Computed values

Calculations on C replacing O in m-hafnium(IV) oxide (threefold O site, charge -2) with HSE06 yield a distance from C to O (the nearest O) of 2.65 Å, a stretching force constant between C and O (the nearest O) of 5.0 eV/Å², a distance from C to O (the 2nd nearest O) of 2.68 Å and a stretching force constant between C and O (the 2nd nearest O) of 5.2 eV/Å².
With PBEsol, we obtain for C on Ga's site in β-Ga2O3 (C2/m) (tetrahedral Ga site, charge +1, C relaxed off the site) a distance from C to O (the nearest O among the neighbors of C and of its starting site) of 1.29 Å, a stretching force constant between C and O (the nearest O among the neighbors of C and of its starting site) of 32.6 eV/Å², a distance from C to O (the 2nd to 3rd nearest O among the neighbors of C and of its starting site) of 1.32 Å, a stretching force constant between C and O (the 2nd to 3rd nearest O among the neighbors of C and of its starting site) of 26.1 eV/Å², a distance from C to O (the 4th nearest O among the neighbors of C and of its starting site) of 2.56 Å and a stretching force constant between C and O (the 4th nearest O among the neighbors of C and of its starting site) of -1.7 eV/Å².